Calculated properties

triclinic CuWO4 (P-1); r2SCAN+U; density 7.73 g/cm³; energy above the lowest-energy combination of other phases -7 meV atom⁻¹ [experiment: density 7.5 g/cm³ (298 K)]
AcBN2 (P-1); DFT-r2SCAN; density 7.90 g/cm³; energy above the lowest-energy combination of other phases -17 meV atom⁻¹; atomization energy per atom 6.32 eV/atom